## Rb2ZnCdAs2 [P-4m2], cell parameters taken from Cs2ZnCdAs2
HSE06 results
calculated direct band gap: 0.487 eV

## Cd8Mg2SeSTe8 [P1], at 6 GPa
r2SCAN results
me*: 0.14 m_e

## Ni4Sn [R-3m]
r2SCAN results
C13: 116.9 GPa
C33: 264.9 GPa
C44: 70.50 GPa
maximum site-projected spin moment: 0.853 μ_B
Hill-averaged Poisson ratio: 0.365
polycrystalline longitudinal sound velocity: 4.849 km/s

## GeSi3C3Sn [P3m1], uniaxial strain ∥ [0001]: -2%
GFN1-xTB (tight binding) results
average volume per atom: 13.9 Å^3/atom